First-principles data

According to r2SCAN+U, MnGa2O4 in Imma has a VB1–VB2 splitting in the spin channel of the VBM of 0.00 eV. At the r2SCAN+U shifted to the HSE06 gap level, the barium lutetium cobalt oxide BaLuCo4O7 in Pna2_1, No. 33 shows a long-wavelength refractive index of 2.11, a high-frequency dielectric constant ε∞ of 4.44, a real refractive index (589 nm) of 2.26, a static electronic birefringence of 0.041, a Δn(589 nm) of 0.162 and a threshold energy for direct absorption of 1 per micrometer of 1.97 eV.